First-principles data

At the r²SCAN level, Mo2Zn9Al3 [P-3m1] shows a plasma frequency of 3.80 eV, a vF,rms of 5.81 ×10⁵ m/s, a product of electrical resistivity ρ and carrier mean free path λ of 20.9 ×10⁻¹⁶ Ω m², a lowest free-carrier plasma energy of 3.75 eV, a highest plasma frequency ωp in any direction of 3.89 eV and a ρλ along the most favorable axis of 20.0 ×10⁻¹⁶ Ω m².
According to r²SCAN, TaV2 Laves phase [Fd-3m] has a plasma frequency of 3.25 eV, a vF,rms of 1.75 ×10⁵ m/s and a product of electrical resistivity ρ and carrier mean free path λ of 9.58 ×10⁻¹⁶ Ω m².
According to r²SCAN, Sr2MgGa4Ge3 [P-4m2] has a plasma frequency of 3.73 eV, a vF,rms of 5.36 ×10⁵ m/s, a product of electrical resistivity ρ and carrier mean free path λ of 20.9 ×10⁻¹⁶ Ω m², a lowest free-carrier plasma energy of 3.21 eV, a highest plasma frequency ωp in any direction of 3.96 eV and a ρλ along the most favorable axis of 19.7 ×10⁻¹⁶ Ω m².
According to r²SCAN, Sc3Ir2Ga4 [C2/m] has a plasma frequency of 3.76 eV, a vF,rms of 4.64 ×10⁵ m/s, a product of electrical resistivity ρ and carrier mean free path λ of 17.5 ×10⁻¹⁶ Ω m², a lowest free-carrier plasma energy of 3.40 eV, a highest plasma frequency ωp in any direction of 4.21 eV and a ρλ along the most favorable axis of 14.9 ×10⁻¹⁶ Ω m².